Simulation summary

| Crystal | Space group | Case | Method | Remark | Result |
|---|---|---|---|---|---|
| Y-Co-Ir-Pd compound Y4CoIrPd | P2/m, monoclinic | - | PET-OMat-S (machine-learned potential) | - | E_f -0.6 eV per atom |
| As5 Ga5 In1 P1 | P2, monoclinic | Be at the Ga position (Be_Ga) (site 2 of 3), 1 in 10 | HSE | doubtful: it includes the strain energy of another functional's geometry | substitutional energy 1.1 eV |
| hafnium titanium germanide HfTiGe | I4/mmm, tetragonal | (001) facet, 14.7 Å film | MACE-MPA-0 (machine-learned potential) | - | specific surface energy 1.7 J/m^2 |
| Br2 Sr2 Te1 | R-3m, rhombohedral | - | r2SCAN+D3(BJ) | - | cell volume per atom 37 A^3/atom |
| U-Ir compound UIr3 | Pm-3m, cubic | (111) facet, 4.6 Å film | r²SCAN | - | E_vac − E_F 4.0 eV |
| Rh-Co-Ni-Ag compound RhCoNi2Ag2 | P1, triclinic | - | HSE | - | electronic DOS in a window of about ±0.4 eV centered on the Fermi energy 0.360 states/eV per atom; spin polarisation of the electronic states near the Fermi level -29.12 %; largest single-site spin moment (m_max) 2.303 Bohr magnetons |
| InGa2Sb3 | Cmc21 | (110) surface, 13.0 Å film | r²SCAN | - | specific surface energy 0.4 J/m^2 |
| Se1 Te1 Tl1 Y1(11-20) | P-6m2, hexagonal | 8.4 Å film | r²SCAN | - | electron affinity (EA) 2.9 eV |